Calculated properties

Crystal  Symmetry  Case  Theory  Result  expt.
α-gadolinium  -  -  r2SCANh  magnetization M 8.0 μB per atom  saturation moment per atom 7.63 μB (hcp)
orthorhombic barium iodide  -  -  LAK  ΔHf -2.0 eV per atom  formation enthalpy -602 kJ/mol (298 K)
celestite (strontium sulfate)  -  on the r2SCAN structure  RPA  ΔHf -2.4 eV per atom  formation enthalpy -330.9 kcal/mol, or -2.3915 eV/atom
monoclinic cesium dihydrogen phosphate  P2_1/m  -  LDA, Reuss's bound, as under hydrostatic pressure  bulk modulus B0 28 GPa  -